According to DFT (PBEsol), TiBiO3 (Pm-3m) has a bulk modulus of 194 GPa.
At the PBEsol+DMFT level, Co2Mn (I4/mcm) shows a calculated band gap of 0.00 eV.
According to DFT (PBEsol), Zr3HfO8 (Pmm2) has a formation energy of -3.57 eV/atom.
According to DFT (PBEsol), Zr4TiVN6 (Amm2) has a volume of 10.8 Å³/atom.